DFT (PBEsol) run on Ni (nickel) (space group Fm-3m), isolated [100] nanowire with a diameter of 0.59 nm, made, periodic cell containing 9 atoms finished: fractional coordination loss 1 − ⟨Z⟩/Z_bulk of the ideal cut (neighbors within 2.94 Å) = 41 %, proportion of under-coordinated atoms in the unrelaxed, as-cut geometry = 89 %